We ran PBEsol on SrLiBi (P-6m2) and found that its bulk modulus is 30 GPa. When GaCu2Pt2 (R-3m, no. 166) is calculated with r2SCAN, the elastic constant C33 is 290.4 GPa, the elastic constant C44 is 37.69 GPa, the Poisson's ratio (Hill average) is 0.367, the longitudinal speed of sound in a polycrystal is 4.264 km/s, the transverse speed of sound in a polycrystal is 1.954 km/s and the elastic Debye temperature is 272.9 K. When SnBa5 (P4/mmm, no. 123) is calculated with optPBE-vdW, the calculated band gap is 0.0 eV. We ran r2SCAN on WC (P63/mmc) (on the lattice of WN) and found that its density of states within about 0.2 eV of the Fermi level is 0.266 states/eV per atom. When ilmenite zinc metastannate (+0.75% shear strain between [11-20] and [0001]) is calculated with PBEsol, the onset of strong absorption (10 per μm) is 3.264 eV, the reflectance at 589 nm is 16.54 %, the refractive index at 589 nm is 2.366, the extinction coefficient at 589 nm is 0.094, the refractive index at 193 nm is 2.282 and the extinction coefficient at 193 nm is 0.645. We ran HISS on Mo3TaSe6Te2 (Cm, no. 8) (+1% uniaxial strain along [100]) and found that its density of states within about 0.4 eV of the Fermi level is 0.281 states/eV per atom. We ran PBEsol on Ge10SiC (Cm, no. 8) (at 2 GPa) and found that its density of states within about 0.4 eV of the Fermi level is 0.113 states/eV per atom. When C4H4Br2 (P-1, no. 2) (on the lattice of C4H4I2) is calculated with HSE06+D3 (remark: doubtful), the hole mass (harmonic mean over directions) is 4.007 m_e. We ran PET-OMAD-S (machine-learned potential) on AlNiTi6 (Pm-3, no. 200) (-1% biaxial strain in the (001) plane) and found that its volume is 15 Å³/atom. We ran r2SCAN+D3(BJ) on C24H12Cl4N4O2S8 (P-1) (remark: without LO-TO splitting) and found that its highest zone-center phonon frequency is 3278 cm-1. When PbZn3Te4 (I-42m) is calculated with vdW-DF3-opt1, the formation energy is -0.3 eV/atom. We ran HSE06 on SnAg2Ca3 (P4/mmm, no. 123) and found that its density of states within about 0.2 eV of the Fermi level is 0.406 states/eV per atom, its Young's modulus (Hill average) is 52.50 GPa, its elastic constant C13 is 29.57 GPa and its elastic constant C44 is 27.44 GPa. When ordered HfSi0.5Ge0.5 (Fm-3m, no. 225) (at 12 GPa) is calculated with optB88-vdW, the density of states within about 0.2 eV of the Fermi level is 1.175 states/eV per atom and the mean Fermi velocity is 3.582 10⁵ m/s. When TaNaAgLiTe4 (P222, no. 16) (on the lattice of LiAgCuTaTe4) is calculated with PBEsol (remark: doubtful), the mean electron effective mass is 1.50 m_e. When ordered Sr0.2Ca0.8Ag (P4/mmm, no. 123) is calculated with PET-OMat-S (machine-learned potential), the bulk modulus is 35 GPa. We ran BEEF-vdW on ZrHf2Ge2 (P4/mbm, no. 127) and found that its density of states within about 0.2 eV of the Fermi level is 0.740 states/eV per atom. We ran PET-OMat-S (machine-learned potential) on AgSrTeCl (P4/nmm, no. 129) and found that its elastic constant C44 is 5.06 GPa and its Poisson's ratio (Hill average) is 0.371. When Ni2CoMn (Pmmm, no. 47) (+0.75% biaxial strain in the (001) plane) is calculated with PBEsol, the density of states within about 0.4 eV of the Fermi level is 1.277 states/eV per atom, the largest spin moment on one atom is 2.885 μB, the energy relative to the unstrained cell is 1.551 meV/atom and the mean in-plane stress, positive in tension is 3.160 GPa. When Ge3P4 (P-43m, no. 215) is calculated with LDA, the shear modulus (Hill average) is 44.74 GPa, the Young's modulus (Hill average) is 108.1 GPa, the elastic constant C11 is 109.0 GPa, the elastic constant C12 is 38.01 GPa, the elastic constant C44 is 52.21 GPa and the Poisson's ratio (Hill average) is 0.208. When Zn3CoTi8 (P4/mmm, no. 123) is calculated with r2SCAN, the net magnetic moment is 0.0 μB/atom. We ran PBEsol on Al7Ni5 (Amm2, no. 38) and found that its density is 5.216 g/cm³, its mean distance to the nearest neighbour is 2.438 Å, its lattice constant a is 3.565 Å, its lattice constant b is 5.488 Å, its lattice constant c is 15.70 Å and its mean distance from the Ni site to its 12 nearest neighbours is 2.604 Å. We ran HSE06 on ordered TaCoGe0.5Si0.5 (Pmc2_1, no. 26) and found that its volume is 13 Å³/atom. When Sc2Bi2BaSe7 (R32, no. 155) is calculated with HSE06, the volume is 42 Å³/atom. We ran r2SCAN+D3(BJ) on In5Ga3Se8 (P3m1) and found that its volume is 28 Å³/atom. When K2Mg2SbBi (P4mm) is calculated with PET-OMAD-S (machine-learned potential), the formation energy is -0.6 eV/atom. We ran LDA on MnCdOS (Pmmn, no. 59) (spins parallel) and found that its calculated band gap is 0.0 eV. When Ti2MgHfSb2 (I4mm, no. 107) is calculated with mTASK, the calculated band gap is 0.0 eV. We ran HSE06 on InCoCa (Pnma, no. 62) (at 1.5 GPa) and found that its calculated band gap is 0.0 eV. We ran r2SCAN on YGeTaO6 (P312, no. 149) and found that its volume is 12 Å³/atom. When Al3TiZr4 (Fmmm, no. 69) is calculated with SevenNet-l3i5 (machine-learned potential), the formation energy is -0.4 eV/atom. We ran r2SCAN on Ga4In3P6As (R3m, no. 160) and found that its hole mass (harmonic mean over directions) is 0.209 m_e. We ran PBEsol on TaSi3C4 (Amm2, no. 38) (at 6 GPa) and found that its volume is 11 Å³/atom.